Simulation summary

When neutral V$_{\mathrm{C}}$ in La$_{2}$C$_{3}$ (I-43d) (40-atom cell, La-rich growth conditions) is calculated with PET-OMat-S (machine-learned potential), the defect formation energy is 0.69 eV.
We ran PET-OMat-S (machine-learned potential) on neutral Si$_{\mathrm{i}}$ in Si$_{2}$N$_{2}$O (Cmc2$_{1}$) (30-atom cell, chemical potentials of the pure elements) and found that its defect formation energy is 5.26 eV.
When the (100) facet of Al$_{4}$RuMo (Cmmm) (slab thickness = 9.1 Å) is calculated with PET-OMAD-S (machine-learned potential), the surface energy is 1.86 J/m2.
When W substituting for Mo (site 1 of 2) in TaMo3N4 (C2/m) (16.7% W) is calculated with r2SCAN, the density of states within about 0.4 eV of the Fermi level is 0.397 states/eV per atom.
We ran PBE on the (110) facet of NiMnO$_{2}$ (P4/mmm) (slab thickness = 8.7 Å) (remark: not the ground state) and found that its mean distance to the nearest neighbour is 2.096 Å, its distance between the film's outermost nuclei is 6.567 Å and its shortest distance between two atoms is 2.051 Å.
When an ultrathin sheet of MoSnS$_{4}$ (Cm) (2 monolayers) is calculated with PBE+D3(BJ), the mean distance to the nearest neighbour is 2.444 Å, the height between the outermost atoms is 8.877 Å and the mean spacing of the layers is 5.716 Å.
We ran LDA on the (0001) facet of ReW$_{4}$ (R-3m) (slab thickness = 13.6 Å) and found that its density of states within about 0.2 eV of the Fermi level is 0.558 states/eV per atom.
We ran r2SCAN on neutral Sn$_{\mathrm{i}}$ in ordered Sn$_{0.25}$Si$_{0.75}$ (C2) (32-atom cell, Si-rich growth conditions) and found that its defect formation energy is 1.31 eV.
When the (010) surface of HfTiS4 (Pc) (18.6 Å film) is calculated with PBE, the ionization energy is 6.01 eV.
We ran PBE+D3(BJ) on WMo2S6 (Cm) and found that its computed smallest direct gap is 1.220 eV.
When the (001) facet of Si (H-terminated 16.3 Å slab) is calculated with PBE, the electron affinity is 3.91 eV.
When the (100) surface of Co2Al5 (C2/m) (11.1 Å film) is calculated with PBE (remark: doubtful: it includes the strain energy of another functional's geometry), the surface energy is 1.49 J/m2.
We ran EAM (force field) on CoFeTi$_{2}$ (P4/mmm) and found that its energy of mixing from TiFe and TiCo in the Pm-3m structure is -10.03 meV/atom.
We ran PBEsol on Ba$_{\mathrm{Lu}}$ in Sc$_{2}$LuN$_{3}$ (C2/m) (1 in every 5 substituted) (remark: doubtful: it includes the strain energy of another functional's geometry) and found that its substitution energy is 7.04 eV.
We ran PBEsol on the (010) surface of Si2GeC (Cm) (8.6 Å film) and found that its work function is 4.62 eV.
We ran r2SCAN on V$_{2}$CrTa$_{2}$N$_{5}$ (P3m1) and found that its density of states within about 0.4 eV of the Fermi level is 0.253 states/eV per atom.